DFT results

Crystal; Functional; Remark; log₁₀ of the second-order rate constant (cm³ molecule⁻¹ s⁻¹) in the infinite-pressure limit at 100 °C; log₁₀ of the second-order rate constant (cm³ molecule⁻¹ s⁻¹) in the infinite-pressure limit at 200 °C; log₁₀ of the second-order rate constant (cm³ molecule⁻¹ s⁻¹) in the infinite-pressure limit at 300 °C; log₁₀ of the second-order rate constant (cm³ molecule⁻¹ s⁻¹) in the infinite-pressure limit at 400 °C
the gas-phase silylation W((CH3)3CN)2(N(CH3)2)2 + SiH4 → W((CH3)3CN)2(N(CH3)2)(SiH3) + HN(CH3)2; transition-state theory with Eckart tunneling on ωB97M-V//ωB97X-D3(BJ); not checked against measurements; -33.2; -29.0; -26.2; -24.2
the gas-phase abstraction Hf(N(CH3)2)4 + CH3 → Hf(CH3NCH2)(N(CH3)2)3 + CH4; transition-state theory with Eckart tunneling on ωB97M-V//ωB97X-D3(BJ); not checked against measurements; -17.1; -16.2; -15.6; -15.2
protonolysis reaction NbBr5 + CH3CH(CH3)OH → Nb(CH3CH(CH3)O)Br4 + HBr in the gas phase; transition-state theory with Eckart tunneling on PBE0-D3(BJ)//ωB97X-D3(BJ); "the same calculation in ωB97M-V missed its lab check on rates; overstated, as the saddle lies below the reactants"; -14.5; -14.7; -14.9; -15.0
the gas-phase ligand exchange Ir(CH2CHCHCH2)Cp + Al(CH3)3 → Ir(CH2CHCHCH2)(CH3) + Al(CH3)2Cp; transition-state theory with Eckart tunneling on ωB97M-V//ωB97X-D3(BJ); "not checked against measurements; in ωB97M-V at 300 °C it's limited by the products' separation, so only an upper bound"; -34.1; -28.6; -25.1; -23.0
gas-phase reaction SiF2(NH2)2 + NH3 → SiF(NH2)3 + HF; transition-state theory with Eckart tunneling on r2SCAN-D4//ωB97X-D3(BJ); the same calculation in ωB97M-V missed its lab check on rates; -24.7; -22.5; -21.0; -20.0
abstraction reaction WOF4 + SiCl3 → WOF3 + SiCl3F in the gas phase; transition-state theory with Eckart tunneling on PW6B95-D3(BJ)//ωB97X-D3(BJ); "not checked against measurements; strong spin-orbit coupling is left out"; -16.6; -16.2; -15.9; -15.7
gas-phase reaction GeCl3F + HF → GeCl2F2 + HCl; transition-state theory with Eckart tunneling on PW6B95-D3(BJ)//ωB97X-D3(BJ); the same calculation in ωB97M-V missed its lab check on rates; -27.4; -24.4; -22.5; -21.1
the gas-phase insertion MoCp2Cl2 + SiCl2 → Mo(SiCl3)Cp2Cl; transition-state theory with Eckart tunneling on PW6B95-D3(BJ)//ωB97X-D3(BJ); "the same calculation in ωB97M-V missed its lab check on rates; spin-contaminated; may be far slower at low pressure"; -15.2; -15.5; -15.6; -15.6
ligand-exchange pathway from ReCl5 + Zn(C2H5)2 to Re(C2H5)Cl4 + Zn(C2H5)Cl in the gas phase; transition-state theory with Eckart tunneling on ωB97M-V//ωB97X-D3(BJ) (ωB97X-V for some structures); "not checked against measurements; overstated, as the saddle lies below the reactants; strong spin-orbit coupling is left out"; -13.3; -13.7; -14.0; -14.2
gas-phase addition reaction of MoO2Cl2 with H2S giving MoO(OH)(SH)Cl2; transition-state theory with Eckart tunneling on ωB97M-V//ωB97X-D3(BJ); "not checked against measurements; may be far slower at low pressure"; -26.5; -24.0; -22.2; -20.9
gas-phase reaction AlH(CH3)2 + CH3SH → Al(CH3S)(CH3)2 + H2; transition-state theory with Eckart tunneling on PW6B95-D3(BJ)//ωB97X-D3(BJ); "the same calculation in ωB97M-V missed its lab check on rates; overstated, as the saddle lies below the reactants"; -13.3; -13.5; -13.6; -13.6
vapor-phase protonolysis of Al(N(CH3)2)3 with PH3, yielding Al(N(CH3)2)2(PH2) + HN(CH3)2; transition-state theory with Eckart tunneling on r2SCAN-D4//ωB97X-D3(BJ); the same calculation in ωB97M-V missed its lab check on rates; -19.2; -17.9; -17.0; -16.4